{"compound": "freestanding ZrO2 membrane with (001) faces and 6 cation layers, derived from the polar oIII polymorph (Pca2_1)", "system": "polar c axis, 2 NH3 adsorbed on each surface per 27 Å² cell, surfaces labeled by the as-cut polarization", "method": "one-shot HSE06 on r2SCAN+rVV10 orbitals and geometries", "remark": "not checked against measurements; the film left that phase as it relaxed, and what it became depends on the search; rough, as the bare film leaves this phase", "binding energy per adsorbed NH3 relative to the pristine film (negative for favorable binding) [eV]": -0.694}
{"compound": "freestanding HfO2 membrane with (001) faces and 6 cation layers, derived from the polar oIII polymorph (Pca2_1)", "system": "polar c axis, 3 H2O adsorbed on each surface per 26 Å² cell, surfaces labeled by the as-cut polarization", "method": "r2SCAN on r2SCAN+rVV10 geometries", "remark": "the same calculation in r2SCAN+rVV10 missed its lab check; the film left that phase as it relaxed, and what it became depends on the search; rough, as the bare film leaves this phase", "binding energy per adsorbed H2O relative to the pristine film (negative for favorable binding) [eV]": -1.077}
{"compound": "a free-standing (001) film of 12 cation layers cut from polar orthorhombic (Pca21) Hf0.5Zr0.5O2", "system": "polar axis c, Hf and Zr in alternate planes, with 1 × (OH⁻ added on the positive face and H⁺ added on the negative face) per 26 Å² cell", "method": "PBEsol on r2SCAN+rVV10 geometries", "remark": "not checked against measurements; rough, as the bare film leaves this phase", "H2O uptake energy of the bare film, normalised to the number of charge pairs placed on its faces (negative if favourable) [eV]": -1.520}